DFT results

H_i-N_O in alpha-aluminium oxide in R-3c, No. 167 was studied in HSE06 hybrid DFT, where its complex binding energy ((N_O-H_i)²⁺ from N_O⁺ + H_i⁺, isolated defects minus complex) equals -0.06 eV, its complex binding energy ((N_O-H_i)⁺ from N_O⁰ + H_i⁺, isolated defects minus complex) equals 0.40 eV, its complex binding energy ((N_O-H_i)⁰ from N_O⁻ + H_i⁺, isolated defects minus complex) equals 2.36 eV and its complex binding energy ((N_O-H_i)²⁻ from N_O⁻ + H_i⁻, isolated defects minus complex) equals -0.42 eV.